Computed values

According to r²SCAN+rVV10 with HSE06 band edges, the CaSO4(100)/tetragonal HfO2(101) heterojunction has a VBO (CaSO4 relative to HfO2) of -0.456 eV and a CBO (CaSO4 relative to HfO2) of 1.46 eV. According to r²SCAN+rVV10 with HSE06 band edges, F-43m ZnSe(110) on C2/m As2Te3(201) has a VBO (ZnSe relative to As2Te3) of -0.852 eV and a CBO (ZnSe relative to As2Te3) of 0.825 eV. At the r²SCAN+rVV10 with HSE06 band edges level, the InGaP2(112) [zincblende (110)]/ErNiSb(110) heterojunction (remark: 4f levels left out) shows a VBO (InGaP2 relative to ErNiSb) of -0.532 eV and a CBO (InGaP2 relative to ErNiSb) of 0.852 eV. According to r²SCAN+rVV10 with HSE06 band edges, the trigonal Si3N4(10-10)/SbI3(01-12) heterojunction has a VBO (Si3N4 relative to SbI3) of -0.751 eV and a CBO (Si3N4 relative to SbI3) of 3.20 eV. At the r²SCAN+rVV10 with HSE06 band edges level, the BaF2(111)/YCuS2(101) heterojunction, lattice match 3 shows a VBO (BaF2 relative to YCuS2) of -4.12 eV and a CBO (BaF2 relative to YCuS2) of 2.07 eV. At the r²SCAN+rVV10 with HSE06 band edges level, the ZnSiN2(100)/GaS(0001) heterojunction shows a VBO (ZnSiN2 relative to GaS) of -0.730 eV and a CBO (ZnSiN2 relative to GaS) of 1.87 eV. At the r²SCAN+rVV10 with HSE06 band edges level, the hexagonal GaN(10-10)/La2O2S(01-11) heterojunction shows a VBO (GaN relative to La2O2S) of -0.0733 eV and a CBO (GaN relative to La2O2S) of -0.957 eV. According to r²SCAN+rVV10 with HSE06 band edges, the ZnO(0001)B/HfSe2(0001) heterojunction, lattice match 2 has a VBO (ZnO relative to HfSe2) of -0.172 eV and a CBO (ZnO relative to HfSe2) of 1.35 eV.